Calculated properties

At the PBEsol level, Li2TaBiO6 in R3 shows a static ε_r of 30.1.
At the PBEsol level, Li2HgGeS2Se2 in Fmm2 (remark: doubtful) shows a static ε_r of 11.5.
According to r2SCAN, UH2O4 in Cmce (+3% equibiaxial strain in (100), other strain components zero) has a static ε_r of 9.4.
At the PBEsol level, teepleite (Na2H4BO4Cl) shows a static ε_r of 5.1.